{"formula": "Ba2Pt2RhAuB4", "sg": "C222", "xc": "HSE06", "remark": "without LO-TO splitting", "highest phonon wavenumber at q = 0 (without LO–TO splitting) [cm^-1]": 597}
{"formula": "Cs2TiTeO6", "sg": "Fm-3m", "xc": "MACE-MPA-0 (machine-learned potential)", "remark": "without LO-TO splitting", "highest phonon wavenumber at q = 0 (without LO–TO splitting) [cm^-1]": 531}